DFT results

formula & case & method & remark & interfacial Hf–O contact density (Hf in the film, O in the electrode) [per nm²] & shortest Hf(film)–O(electrode) distance [Å] & average Hf(film)–O(electrode) contact distance [Å] & interfacial Hf–Ru contact density (Hf in the film, Ru in the electrode) [per nm²] & shortest Hf(film)–Ru(electrode) distance [Å] & average Hf(film)–Ru(electrode) contact distance [Å] \\
\hline
polar Pca2_1 Hf$_{0.5}$Zr$_{0.5}$O$_2$(001) slab between the O faces of two RuO$_2$(100) electrodes shorted together & 8 cation planes thick, ordered alloy, rutile RuO2 strained to fit the film, abrupt single-domain model, polarization counted from cubic fluorite, with 1/2 O removed for each outermost cation at its top interface, polarized away from the top interface, at the interface that the polarization points toward & r2SCAN+rVV10 & not checked against measurements; the film reconstructed here & 5.0 & 2.01 & 2.08 & 7.6 & 2.69 & 3.32 \\